Formula, Case, Theory, Remark, Result
perovskite SrTiO3 with 1 Zr for Ti in 4 formula units, "(111) film at 0% biaxial strain, space group P1, pseudocubic axes a ≤ b ≤ c, single domain at 0 K and fixed strain", DFT-PBEsol, "the same calculation in r2SCAN+rVV10 missed its lab check; for one orientation of the dopants; the cell is polar, so this may be a frozen ferroelectric's response; omits the quantum motion that keeps real SrTiO3 non-polar", mean static permittivity 81.6; static permittivity normal to the film 73.3; static permittivity along a 94.4; static permittivity along b 99.7; static permittivity along c 50.8
amorphous TiO2 with 4.1 OH per nm², "MoOF4 adsorbed, 1.46 nm² cell", r2SCAN+rVV10, one patch of a glass that a learned potential made, "change in the cell's dipole moment on adsorption (positive if its positive end points outward) -0.20 e Å; zero-point correction to the adsorption energy 0.06 eV; harmonic entropy of adsorption (250 °C, 1 bar) -193 J/(mol K)"
"aqueous conversion of [In(C3H6NO3)(H2O)4]²⁺ (octahedral, singlet, ligand bound by 1 amine N and 1 carboxyl O, protonated at alcohol O) to [In(C3H7NO3)(OH)(H2O)4]²⁺ (octahedral, singlet, ligand bound by 1 carboxyl O, protonated at alcohol O and amine N)", "balanced by liquid water; ligand, in any protonation state: L-serinate", ωB97M-V/SMD//B3LYP-D4 with 12 explicit outer waters and a learned potential's vibrations, not checked against measurements; unsure by about 10 kJ/mol, standard Gibbs energy change at 25 °C 29.0 kJ/mol
gaseous SiHF2Cl, name: chlorodifluorosilane, ωB97X-D3(BJ), -, Hirshfeld charge on the Si atom 0.51 e; Hirshfeld charge on the H atom -0.05 e; Hirshfeld charge on each F atom -0.19 e; Hirshfeld charge on the Cl atom -0.09 e